crystal & space group & case & method & remark & result \\
\hline
clean Ti(0001) & - & surface Ti atom (bonded to H and 9 Ti, and to Si of the adsorbate; 0.1 Å above the adsorbate-free surface's top heavy atom) beside the adsorbed product of the step SiH4 → SiH3* + H*, surface coverage 0.84 nm⁻² & r²SCAN on r²SCAN+rVV10 geometries & the product may have lower forms & Bader charge on Ti in the ground state 0.51 e; Bader charge on Ti in the core-hole state, including the charge of the hole -0.13 e \\
clean (101)-oriented anatase-type TiO2 surface & - & surface Ti atom (bonded to 5 O, and to I of the adsorbate; 0.8 Å below the adsorbate-free surface's top heavy atom; one of 3 alike) beside intact adsorbed HfI4, surface coverage 0.86 nm⁻² & r²SCAN on r²SCAN+rVV10 geometries & less sure, as electrons probably drifted into a level that the hole pulls down & Bader charge on Ti in the core-hole state, including the charge of the hole 1.96 e \\
clean bixbyite In2O3(111) surface & - & Ti atom (in Cl3Ti; bonded to 3 Cl, and to 3 O of the surface) of reacted TiCl4 (split into Cl3Ti (on In and O) and Cl (on In)), surface coverage 0.56 nm⁻² & r²SCAN on r²SCAN+rVV10 geometries & other products may be lower & Bader charge on Ti in the ground state 2.12 e \\
lone titanium (Ti) atom on free-standing pristine monolayer h-BN, lattice stretched 6% in both in-plane directions & - & at its adsorption site & r²SCAN+rVV10 & - & atoms-in-molecules (AIM) charge on Ti 0.48 e; m_Hirshfeld(Ti) 3.10 Bohr magnetons; total spin magnetic moment 4 Bohr magnetons; shortest titanium–nitrogen distance 2.46 Å; shortest titanium–boron distance 2.47 Å \\
TiSi2(001) (Strukturbericht C54, clean surface) & - & surface Ti atom (bonded to 8 Si, and to Cl and W of the adsorbate; level with the adsorbate-free surface's top heavy atom; one of 2 alike) beside intact adsorbed WCl5, surface coverage 0.64 nm⁻² & r²SCAN on r²SCAN+rVV10 geometries & the thin slab distorts; the surface is metastable, as it has a lower form; at best metastable, as a reacted form is lower & Bader charge on Ti in the ground state 1.36 e; Bader charge on Ti in the core-hole state, including the charge of the hole 0.96 e; ground-state spin moment on the titanium atom -0.06 Bohr magnetons; Ti local magnetic moment (spin part, with core hole) -1.93 Bohr magnetons \\
an extra Ti atom in organosilicate glass (SiCOH) with CH2 as a quarter of its bridges & - & charge 0, mean over cells & r²SCAN & the glass is a bond-switching model; charge or spin leaves the guest in some cells & atoms-in-molecules charge of Ti at the migration TS 1.51 e; total spin magnetic moment at the top of the migration barrier 2 Bohr magnetons; nearest-neighbor distance of Ti at the transition state of migration 1.78 Å; saddle-point strain energy of the amorphous network during migration 7.01 eV \\
(001)-oriented monoclinic HfO2 between (001)-oriented Ti3AlC electrodes & - & Ti atom (bonded to 1 C at 2.23 Å, 1 N at 2.23 Å, 3 Al at 2.68 to 2.94 Å and 1 Hf at 3.20 Å; bonded to the added N; in the electrode's outer plane) at N on O's site (1.7 Å into the monoclinic HfO2(001) from the electrode's outer plane) in a stack & r²SCAN & one small model of the interface; atoms move off their sites; the stack's own moments are left out & Bader charge on Ti in the ground state 1.07 e \\
clean Ir(111) & - & Ti atom (bonded to 4 O) of intact adsorbed Ti(OiPr)4, surface coverage 0.63 nm⁻² & r²SCAN on r²SCAN+rVV10 geometries & - & Bader charge on Ti in the ground state 2.17 e; Bader charge on Ti in the core-hole state, including the charge of the hole 1.83 e; number of electrons gained by the adsorbate on core-hole formation from Bader analysis, which overestimates the charge transfer 1.08 \\
bare TiN(100) & - & surface Ti atom (bonded to 5 N, and to S of the adsorbate; level with the adsorbate-free surface's top heavy atom) beside reacted SOCl2 (split into OS (on Ti) and 2 × Cl (on Ti)), coverage 0.86 per nm² & r²SCAN on r²SCAN+rVV10 geometries & other products may be lower & Bader charge on Ti in the ground state 1.88 e; Bader charge on Ti in the core-hole state, including the charge of the hole 1.51 e \\
HfSiO4 & I41/amd & titanium-lanthanum pair (Ti_Hf–La_Hf), charge -1, atom: Ti with 8 O at 1.96 to 2.69 Å, part of the defect & r²SCAN & - & ground-state Bader charge of Ti 2.39 e \\